DFT results

- (011) SnCa₂Se₃ surface (Immm), terminated by half a plane of Sn over Se, from the bulk band edges: r²SCAN+rVV10 valence band maximum below the vacuum level 4.5 eV